Task: estimate the DFT (r2SCAN) result for an O atom (bonded to 3 In; 3.43 Å from the defect) at an O vacancy holding one H (charge -1; as H on metal; the missing O was bonded to 3 In; nearest metals In at 2.0 Å, In at 2.2 Å, In at 2.3 Å, Ga at 3.2 Å and Zn at 3.6 Å) in low-density a-InGaZnO4 (ρ = 4.75 g/cm³) (remark: such values missed their lab check; a learned potential made the glass; it may ionize in a larger cell; metals trap two of the electrons, and in HSE06 such forms are almost never as stable as charge +1).
Answer: quadrupole coupling C_Q of ¹⁷O 5.33 MHz and field-gradient asymmetry η 0.43

Task: estimate the PBE0-D3(BJ)//ωB97X-D3(BJ) result for an intermediate formed when MoF6 undergoes gas-phase ligand exchange with TiCl4 to yield MoClF5 and TiCl3F (singlet, with both the old and the new bonds) (remark: not checked against measurements).
Answer: enthalpy at 298 K relative to the separated reactants 43.4 kJ/mol

Task: estimate the ωB97M-V//ωB97X-D3(BJ) result for the gas-phase ligand exchange RhCp(CO)2 + AlCl3 → RhCl(CO)2 + AlCpCl2 (remark: not checked against measurements).
Answer: reaction enthalpy at 298 K 149.2 kJ/mol, Gibbs energy of reaction at 100 °C and 1 bar 139.6 kJ/mol, Gibbs energy of reaction at 200 °C and 1 bar 137.1 kJ/mol, Gibbs energy of reaction at 300 °C and 1 bar 134.6 kJ/mol and Gibbs energy of reaction at 400 °C and 1 bar 132.1 kJ/mol

Q: What does r2SCAN + Kubo-Greenwood on PBEsol geometries give for antisite mixing between the sublattices of CuAl [C2/m] (long-range order parameter 0.00, where 1 is ordered and 0 random, atoms at rest, averaged over directions) (remark: not checked against measurements; the lattice partly rebuilt itself on relaxing; a cell changed shape, which a film might not allow; not fully relaxed)?
A: The residual resistivity is 61.5 μΩ cm.

Q: What does optB88-vdW//r2SCAN+rVV10 give for the reaction HfCp(NMe2)3 → C11H22HfN3* + H* (by C-H scission; HfCp(NMe2)3 = (cyclopentadienyl)tris(dimethylamido)hafnium) at a full inhibitor layer of pyridine (bound by pyridine → C5H4N* + ½ H2; 4.7 per nm²), less one molecule per cell, on clean tungsten (110) surface (1.48 nm² cell) (remark: not checked against measurements; the inhibitors move aside, over an unknown barrier)?
A: The transition-state energy (relative to the separated reactants) is 0.22 eV, the activation barrier (from the adsorbed state) is 1.36 eV and the shift of the transition-state energy by the inhibitor (inhibited less uninhibited surface, each at its best site) is 2.74 eV.

Task: estimate the harmonic transition-state theory on optB88-vdW//rev-vdW-DF2 result for C2H6* dissociation to C2H5* + H* over the hexagonal MoSi2(10-11) surface with Si termination (remark: the same calculation in rev-vdW-DF2 missed its lab check on barriers).
Answer: log10 of the forward rate constant in s⁻¹ (200 °C) -3.6, log10 of the forward rate constant in s⁻¹ (300 °C) -1.1, log10 of the forward rate constant in s⁻¹ (400 °C) 0.6, log10 of the backward rate constant in s⁻¹ (300 °C, per site at unit coverages) -2.2 and log10 of the reaction probability per collision from the gas (300 °C) -12.5

Q: What does TASK give for interstitial O near the interface of amorphous HfO2 on amorphous InGaZnO4 (1.8 Å into the amorphous HfO2 from interface 1, bonded to 3 Hf at charge +2, bonded to 1 Ga + 2 Hf + 1 In at charge -2) (remark: one site in one model; a metastable level in HSE06; the defect moves or rebonds away from this site; not converged with the cell's size; the same calculation in HSE06 missed its lab check)?
A: The transition level above valence band of amorphous InGaZnO4 (+2/+1) is 1.04 eV.

Q: What does RPBE-D3//r2SCAN+rVV10 give for SiMe3(OEt) adsorbed on bare α-MoO3(010) (coverage 0.77 per nm², intact) (remark: not checked against measurements; the gap nearly closes, so it's sensitive to the cell and method; at best metastable, as a reacted form is lower in r2SCAN+rVV10)?
A: The adsorption energy (negative if bound) is -0.37 eV.

Q: What does r2SCAN-D4//ωB97X-D3(BJ) give for gaseous HfCp2 (name: bis(cyclopentadienyl)hafnium) (remark: not checked against measurements; more diffuse functions might bind the anion more)?
A: The anion vertical detachment energy is 0.32 eV.

Task: estimate the r2SCAN + spin-orbit coupling + Boltzmann transport with a constant mean free path result for BiReO4 [Cmcm] (r2SCAN structure, axes a < c < b) (remark: the same calculation in r2SCAN missed its lab check; the mean Hall coefficient's sign depends on the scattering that is assumed; so anisotropic that a polycrystal's value can lie far from the mean; numerically unsure, as it hardly conducts in one direction).
Answer: apparent carrier density from the size of the mean Hall coefficient at 295 K 1.65 ×10²² cm⁻³

Q: What does PBEsol on HSE06 geometries give for As on Si's site next to interstitial H in 4H-SiC [P63mc] (4H polytype, charge +1, spin 1/2, on the quasi-cubic site of Si, about Cs symmetry, nucleus: C with 1 H at 1.13 Å and 3 Si at 1.87 to 1.88 Å, 2.38 Å from the atom with the most spin) (remark: this charge is never the stable one)?
A: The isotropic ¹³C hyperfine coupling a is 160 MHz, the axial ¹³C hyperfine coupling b (A∥ = a + 2b) is 1.77 MHz and the net spin on the atom (in its Voronoi cell) is 0.072 electrons.

Q: What does one-shot HSE06 on r2SCAN+rVV10 orbitals and geometries give for a free-standing (001) film of 6 cation layers cut from tetragonal (P42/nmc) Hf0.5Zr0.5O2 (indexed on a 3.6 × 3.6 × 5.2 Å cell, Hf and Zr in alternate planes, with 1 × (O replaced by 2 Cl) on each face per 26 Å² cell) (remark: not checked against measurements; the film left that phase as it relaxed, and what it became depends on the search; the k-mesh can miss a band edge)?
A: The ionisation energy (mean of both faces) is 9.01 eV, the electron affinity (mean of both faces) is 3.74 eV and the theoretical band gap (counting any surface states) is 5.27 eV.

Q: What does HSE06 (relaxed in HSE06) give for O interstitial defect in amorphous Ga2O3 (at a site where it rests at charge 0 as a peroxide ion, with O bonded to Ga at 1.86 Å, Ga at 2.16 Å, and O bonded to Ga at 1.90 Å, Ga at 2.16 Å, Fermi level at the conduction band minimum, against ½O2) (remark: a learned potential made the glass; not checked against measurements, and a related check on crystals missed; one site in one model)?
A: The formation energy (charge 0) is 0.80 eV, the formation energy (charge -1) is 0.20 eV and the formation energy (charge -2) is -1.75 eV.

Q: What does a collision-limit estimate on r2SCAN-D4//PBE0-D3(BJ) give for the gas-phase reaction Se(vinyl)2 → Se(vinyl) + vinyl (remark: not checked against measurements)?
A: The log10 of an upper bound on the high-pressure rate constant in s⁻¹ (200 °C) is -12.2, the log10 of an upper bound on the high-pressure rate constant in s⁻¹ (300 °C) is -6.7 and the log10 of an upper bound on the high-pressure rate constant in s⁻¹ (400 °C) is -2.9.

Q: What does LAK on r2SCAN geometries give for an In atom (neighbours O at 2.06, 2.10, 2.18, 2.23, 2.32 and 2.33 Å; nearest metal Ga at 2.98 Å; 5.95 Å from the defect) at an O vacancy (charge +1; the missing O was bonded to 4 Ga; nearest metals Ga at 1.9 Å, Ga at 2.3 Å, Ga at 2.3 Å, Ga at 2.4 Å and Ga at 3.2 Å) in amorphous oxide of In and Ga in the atomic ratio 1:2 (remark: not checked against measurements; a learned potential made the glass; the isotropic part lacks core polarization; this form is never the stable one in HSE06)?
A: The isotropic ¹¹⁵In hyperfine coupling is 16.6 MHz, the principal ¹¹⁵In hyperfine value (smallest in size) is 13.8 MHz, the principal ¹¹⁵In hyperfine value (middle in size) is 14.5 MHz and the principal ¹¹⁵In hyperfine value (largest in size) is 21.7 MHz.

Q: What does r2SCAN+rVV10 on rescaled rev-vdW-DF2 geometries give for diffusion of subsurface O toward the Al/Rh-terminated RhAl(110) surface (the most weakly bound atom of an adsorbed layer of 5.3 O atoms/nm² (4 per cell), with the others left on the surface, from its most stable site up to 2.15 Å deep to that on the surface) (remark: not checked against measurements)?
A: The overall barrier (without zero-point energy) is 0.20 eV.

Task: estimate the ωB97M-V//ωB97X-D3(BJ) result for the gas-phase dissociation B(CH2SiMe3)Cl2⁺ → BCl2⁺ + CH2SiMe3 (remark: not checked against measurements).
Answer: dissociation energy at 0 K 2.45 eV

Task: estimate the optB88-vdW//r2SCAN+rVV10 result for the reaction tBuCOOH → O2CtBu* + H* (by O-H scission, opening one of the surface's Si-O bonds; tBuCOOH = pivalic acid) on methylated amorphous SiO2 with 2.8 × 10¹⁴ Si-CH3/cm² and 1.4 × 10¹⁴ OH/cm² (SiOCH model) (1.45 nm² cell) (remark: not checked against measurements; one patch of a glass that a learned potential made; the slab may have a lower form).
Answer: reaction energy (from the separated reactants to the adsorbed products) -0.86 eV

Q: What does HSE06 on r2SCAN+rVV10 geometries give for neodymium- and fluorine-doped TiO2 anatase (1 Nd in place of titanium and 1 F in place of oxygen in 8 formula units) (lowest arrangement found, stress-free) (remark: the same calculation in r2SCAN+rVV10 missed its lab check; the rutile cell is partly reconstructed; these methods wrongly put other TiO2 phases below rutile)?
A: The energy relative to the rutile phase is -89.5 meV per formula unit.

Task: estimate the DD-PBE0 on r2SCAN geometries result for Ni_i in amorphous Si3N4 (charge -1, Fermi level at mid-gap, mean over cells' lowest sites) (remark: not checked against measurements; a learned potential made the glass; the guest binds to a flaw of the glass in some cells; charge or spin leaves the guest in some cells).
Answer: solution energy (against a free Ni atom) -2.06 eV

Q: What does RPBE ΔSCF on r2SCAN+rVV10 geometries give for a surface Ta atom (bonded to 5 N, and to Si of the adsorbate; 0.5 Å below the adsorbate-free surface's top heavy atom; one of 2 alike) beside reacted Si2H6 (split into 2 × SiH3 (on Ta)) on distorted form of the adsorbate-free c-TaN(100) surface (coverage 0.65 per nm²) (remark: its lab check passed, but had no case like this; the thin slab distorts; the surface is metastable, as it has a lower form; the slab is probably too thin, so it may be 0.4 eV off; other products may be lower)?
A: The core-level Ta 4f7/2 binding-energy shift (relative to the substrate's own line) is -0.45 eV.

Task: estimate the transition-state theory on r2SCAN+rVV10 with RPBE's prefactor result for Co/Cu(2 ML)/Co(0001) with the overlayer pseudomorphic, single adatom (remark: not checked against measurements; the added element's arrangement is assumed; only a scale, as the barrier is under 3 kT).
Answer: rate per path of hopping in the easiest direction (25 °C) 9.8e+11 s⁻¹, rate per path of hopping in the easiest direction (100 °C) 1.1e+12 s⁻¹, rate per path of hopping in the easiest direction (250 °C) 1.3e+12 s⁻¹ and rate per path of hopping in the easiest direction (400 °C) 1.4e+12 s⁻¹

Q: What does ωB97M-V/C-PCM//B3LYP-D4 give for the aqueous cleavage of the Si-O bond of Si(CH3)2(OH)-OH (a cluster model of a low-k organosilicate) by HF (3 further explicit waters, etchant at 1 mol/L, associative path) (remark: this method missed its lab check)?
A: The Gibbs energy of the reactant complex relative to the separated reactants (25 °C) is 17.8 kJ/mol, the Gibbs energy of the first transition state relative to the separated reactants (Si-F forms and 3 H transfers, 25 °C) is 96.5 kJ/mol, the Gibbs energy of the intermediate relative to the separated reactants (adduct, 25 °C) is 87.9 kJ/mol and the Gibbs energy of the product complex relative to the separated reactants (25 °C) is -6.6 kJ/mol.

Q: What does ωB97X-D3(BJ) give for gaseous MoO2Me⁻ (triplet, anion of: methyldioxomolybdenum) (remark: a ground state's spin is unsure)?
A: The Hirshfeld charge on the Mo atom is 0.48 e, the Hirshfeld charge on each O atom is -0.56 e, the Hirshfeld charge on the methyl ligand is -0.37 e, the Hirshfeld spin population on the Mo atom is 1.84, the Hirshfeld spin population on each O atom is 0.04 and the Hirshfeld spin population on the methyl ligand is 0.09.

Q: What does PBE0-D3(BJ)/SMD//B3LYP-D4 with no outer waters give for the aqueous conversion of [Sr(C6H5O7)(H2O)5]⁻ (dodecahedral, singlet, ligand bound by 1 alcohol OH and 2 carboxyl O, protonated at coordinated alcohol O) to [Sr(C6H5O7)(H2O)6]⁻ (square antiprismatic, singlet, ligand bound by 2 carboxyl O, protonated at alcohol O) (balanced by liquid water; ligand, in any protonation state: citrate) (remark: not checked against measurements)?
A: The standard Gibbs energy change at 25 °C is 15.1 kJ/mol.

Q: What does B3LYP-D4/C-PCM give for the first intermediate along the Si–N bond-breaking pathway for SiF3-NHSiH3 (SiN_x cluster model) + HF in water (3 further explicit waters, etchant at 1 mol/L, associative path; at this point: adduct)?
A: The Si-N distance (bond to the leaving group) is 1.732 Å.

Task: estimate the rev-vdW-DF2//r2SCAN+rVV10 result for the reaction TiCl4 → TiCl3* + Cl* on a-Al2O3 (7.2 OH/nm²) (1.11 nm² cell) (remark: r2SCAN+rVV10 missed its lab check on barriers; an unconfirmed saddle; one patch of a glass that a learned potential made; other bonds change too; the saddle may be that of another motion; the slab has a lower form).
Answer: activation barrier (from the adsorbed state) 0.36 eV and transition-state energy (relative to the separated reactants) -0.91 eV

Task: estimate the DFT (r2SCAN) result for a primary Si recoil in ordered Si0.5Ge0.5 [F-43m] (bonded to 4 Ge, 144-atom cell at 0 K, kicked along [-1 1 0.2], 43° from pointing at a bonded neighbour, on a line that passes 0.5 Å from the Si atom 3.9 Å ahead, one trajectory after a recoil of 11.9 eV) (remark: not checked against measurements).
Answer: energy stored in the relaxed damage 7.02 eV

Q: What does RPBE//rev-vdW-DF2 give for an adlayer of atomic Si on Al-terminated θ-CuAl2(001) (1.46 nm² cell) (remark: not checked against measurements)?
A: The mean formation energy per adsorbate (0.7 per nm², against SiH4(g) and H2(g)) is -0.34 eV, the mean formation energy per adsorbate (2.7 per nm², against SiH4(g) and H2(g)) is -0.23 eV, the mean formation energy per adsorbate (5.5 per nm², against SiH4(g) and H2(g)) is -0.03 eV, the mean formation energy per adsorbate (8.2 per nm², against SiH4(g) and H2(g)) is 0.10 eV, the mean formation energy per adsorbate (13.7 per nm², against SiH4(g) and H2(g)) is 0.22 eV and the mean formation energy per adsorbate (19.2 per nm², against SiH4(g) and H2(g)) is 0.35 eV.

Q: What does transition-state theory on rev-vdW-DF2//r2SCAN+rVV10 (no better than guessing on published processes) give for the initial uptake of GaCl3 with no inhibitor on clean molybdenum (110) versus OH-terminated amorphous Al2O3 (7.2 OH/nm²) (precursor at 10 Pa) (remark: this method missed its lab check on sticking probabilities; first steps on ideal surfaces, not a film's selectivity; one patch of a glass that a learned potential made; the slab has a lower form; this approach missed its lab check on selectivity; uptake on Al2O3 may be too high; uptake on Mo(110) may be too high)?
A: The log10 of the uptake rate on Mo(110) over that on Al2O3 (150 °C) is 0.0 and the log10 of the uptake rate on Mo(110) over that on Al2O3 (250 °C) is 0.6.

Q: What does rev-vdW-DF2//r2SCAN+rVV10 give for H2S adsorption on Si(100)-2×1 with a single Br on each atom of every dimer (coverage 0.85 per nm², intact) (remark: not checked against measurements)?
A: The adsorption energy (negative if bound) is -0.17 eV.

Task: estimate the LAK on r2SCAN geometries result for an O atom (bonded to 4 In; 3.05 Å from the defect) at interstitial H (charge -1; as a hydroxyl; nearest metals In at 2.4 Å, In at 2.5 Å, In at 2.6 Å, In at 2.9 Å and In at 3.1 Å) in a-In–Ga–Zn–O with cation ratio In:Ga:Zn = 10:1:1 (remark: such values missed their lab check; a learned potential made the glass; it may ionize in a larger cell; metals trap two of the electrons, and in HSE06 such forms are almost never as stable as charge +1; the sign means little, as η is near 1).
Answer: quadrupole coupling C_Q of ¹⁷O 1.20 MHz